Computed values

Calculations on MgLaNi₂Bi₂ [P-3m1, trigonal] with TM yield a mean atomic volume of 21.0 Å3/atom.

With TM, we obtain for ordered Cd₀.₆Hg₀.₄Se₀.₂Te₀.₈ [R3m, rhombohedral] (remark: doubtful: it includes the strain energy of another functional's geometry) a formation energy per atom of -0.24 eV per atom.

Calculations on NaMgP [F-43m, cubic] (using the NaMgAs cell parameters) with DFT (PBEsol) (remark: without LO-TO splitting) yield a top zone-centre optical mode of 229 cm⁻¹.

Calculations on LaScPt₂Zn [I-4m2, tetragonal] with DFT-LDA (remark: doubtful: it includes the strain energy of another functional's geometry) yield a formation energy per atom of -0.93 eV per atom.

Calculations on ordered CdS₀.₂₅Te₀.₆₂₅Se₀.₁₂₅ [P1, triclinic] with r2SCAN meta-GGA yield a mean atomic volume of 31.7 Å3/atom.

Calculations on InAlN2 [R3m] (+0.8% biaxial strain in the (10-10) plane) with r2SCAN meta-GGA yield a mean atomic volume of 13.1 Å3/atom.

Calculations on B₃AlAsSb₃ [R3m, rhombohedral] (using the B₃AlPSb₃ cell parameters) with r2SCAN meta-GGA yield a DOS near E_F (about ±0.2 eV) of 0.146 states/eV per atom.

Calculations on TlInZnSiTe₄ [I222, orthorhombic] (+1% [100] uniaxial strain) with HSE06 hybrid DFT yield a calculated E_gap of 0.62 eV.

With PBEsol+D3(BJ), we obtain for wurtzite CdSe [P63mc] (-0.5% biaxial strain in the (10-10) plane) a calculated direct band gap of 0.560 eV. Measurements on unstrained CdSe (hexagonal, P63mc) find a band gap of 1.74 eV.

Calculations on ordered Pd₂Si₀.₂₅Ge₀.₇₅ [I4mm, tetragonal] with HSE06 hybrid DFT yield a DOS near E_F (about ±0.4 eV) of 0.149 states/eV per atom and a formation energy referenced to the P4/nmm phases of Pd₂Si and Pd₂Ge of 2.440 meV per atom.

With HSE06 hybrid DFT, we obtain for Ge₆SiC [P3m1, trigonal] a calculated E_gap of 0.00 eV.

With LAK, we obtain for In₃PAs₂ [I4/mmm, tetragonal] a DOS near E_F (about ±0.2 eV) of 0.486 states/eV per atom.

Calculations on VWP₂ [Pmc2₁, orthorhombic] with DFT (PBEsol) yield a ρ(300 K) of 47.7 uOhm cm.

Calculations on ordered MgSn₀.₅Ge₀.₅N₂ [Pmn2₁, orthorhombic] (-0.5% [100] uniaxial strain) with r2SCAN meta-GGA yield a mean atomic volume of 12.7 Å3/atom.

With HSE06 hybrid DFT, we obtain for ordered Sn₀.₃₇₅Si₀.₁₂₅Ge₀.₅ [Cm, monoclinic] (+1.5% [001] uniaxial strain) a calculated E_gap of 0.00 eV.

With HSE06 hybrid DFT, we obtain for ordered Cd₀.₅Zn₀.₅Se₀.₅Te₀.₅ [I2₁2₁2₁, orthorhombic] (P = 8 GPa) a calculated direct band gap of 1.877 eV.

Calculations on magnesium antimonate (MgSb₂O₆) [C2/m, monoclinic] with r²SCAN+D3(BJ) (remark: without LO-TO splitting) yield a top zone-centre optical mode of 822 cm⁻¹.

With DFT (PBEsol), we obtain for ZnPb₃Sn₂Te₆ [C2/m, monoclinic] a mean atomic volume of 30.8 Å3/atom.

With vdW-DF-C09, we obtain for TiCu₅ [Cmmm, orthorhombic] (remark: doubtful: it includes the strain energy of another functional's geometry) a formation energy per atom of 0.01 eV per atom.

Calculations on baria (BaO) [P6₃/mmc, hexagonal] with r2SCAN meta-GGA yield a mean atomic volume of 24.8 Å3/atom.

With r2SCAN meta-GGA, we obtain for YLuSbTe [C2/m] a DOS near E_F (about ±0.4 eV) of 0.390 states/eV per atom, an ω_max(Γ) of the simulation cell of 177.9 cm⁻¹ and a formation energy referenced to the R-3m phases of Y₂SbTe and Lu₂SbTe of -0.132 meV per atom.

Calculations on Ta₄Pt₃ [P6/mmm, hexagonal] (using the Ta₄Co₃ cell parameters) with DFT (PBEsol) (remark: doubtful) yield a DOS near E_F (about ±0.2 eV) of 0.450 states/eV per atom.

With HSE06 hybrid DFT, we obtain for LiTlZrF₆ [P312, trigonal] (-1.5% (0001) biaxial strain) a calculated E_gap of 6.66 eV.

With rVV10, we obtain for ScNb₄Cu [P4/mmm, tetragonal] a formation energy per atom of 0.13 eV per atom.

Calculations on CaScTaIr₂ [I-4m2, tetragonal] with PET-MAD-S 1.6 (machine-learned potential) yield a Hill-averaged shear modulus G_H of 31.51 GPa, a Young's modulus E in the Hill approximation of 86.72 GPa, a C11 of 158.8 GPa, a C12 of 86.60 GPa, a C13 of 94.69 GPa and a C33 of 185.6 GPa.

With HSE06 hybrid DFT, we obtain for Ti₂ZnGa [I4/mmm, tetragonal] (using the Ti₂ZnSn cell parameters) a DOS near E_F (about ±0.2 eV) of 0.691 states/eV per atom and an average band velocity magnitude at E_F of 4.348 10⁵ m/s.

Calculations on Cs₂Mg₂PBi [P4mm, tetragonal] with HSE06 hybrid DFT yield a calculated E_gap of 1.35 eV.

With HSE06 hybrid DFT, we obtain for B11 TiAu [P4/nmm, tetragonal] (sheared by +3.38% between the [110] and [001] axes) a softest optical mode frequency at q = 0 (negative if unstable) of 103.7 cm⁻¹.

Calculations on V6WGe [Pm-3] with LDA (VWN) yield a DOS near E_F (about ±0.2 eV) of 0.863 states/eV per atom.

With r²SCAN+D3(BJ), we obtain for 2H-SnS2 [P-3m1] a cell length a of 3.659 Å, a c of 5.955 Å, a calculated density of 4.397 g/cm3, a mean nearest-neighbour distance of 2.569 Å and an average nearest-neighbor distance around Sn (CN = 6) of 2.569 Å. As measured, SnS2 (P-3m1) has a = 3.639, c = 5.868 Å (berndtite C6) and a density of 4.5 g/cm³ (hexagonal).

Calculations on MnRh₂Ga [Fm-3m, cubic] (-0.75% [001] uniaxial strain) with HSE06 hybrid DFT (remark: without LO-TO splitting) yield a top zone-centre optical mode of 249 cm⁻¹.

With r2SCAN meta-GGA, we obtain for CuTeF6 [Fm-3m] a formation energy per atom of -1.94 eV per atom.